Calculated properties

Crystal	Space group	System	Theory	Remark	Result
BiF5	I4/m	-	r2SCAN+rVV10	-	heat of formation -2.0 eV/atom
cubic Nb3Re	Fm-3m	H_i	r²SCAN	in a cell of 16 atoms	binding energy for single-H insertion 0.11 eV; relaxation volume of one H interstitial 3.0 Å^3
hexagonal Tc3C2	P6_3/mmc	ion: O, by: interstitial, directions: 1	r2SCAN (on a learned potential's structures, which DFT didn't relax again where its forces were small, with any size correction from that potential's own relaxations)	-	migration energy Em of O_i along the easiest route 2.37 eV
orthorhombic Al5As3S3	I2_12_12_1	-	r2SCAN+rVV10	-	atomic volume 22 A^3/atom
MgAl2SiSb4	I-4	-	r2SCAN+rVV10	-	mass density 4.17 g/cc; decomposition energy (negative if stable) 83 meV atom⁻¹; atomization energy per atom 3.30 eV/atom
Ti13Nb4O4N15	P-3m1	-	r²SCAN	-	atomic volume 10 A^3/atom
monoclinic Ba4MgAu5	P2_1/m	-	r²SCAN	-	surface energy γ of the lowest-energy face in its most stable termination 0.36 J/m²; work function of the most stable termination of the lowest-energy surface 2.18 eV
monoclinic Ni9V2O12	C2/m	-	r2SCAN+U	-	mass density 6.23 g/cc; decomposition energy (negative if stable) 34 meV atom⁻¹